| compound | space group | theory | remark | SiC–SiGe mixing energy (F-43m endmembers as reference) [meV/atom] |
|---|---|---|---|---|
| tetragonal Si2GeC | P-4m2, tetragonal | PET-OMat-S (machine-learned potential) | doubtful: the cell and its end members may not have kept one structure | 405.1 |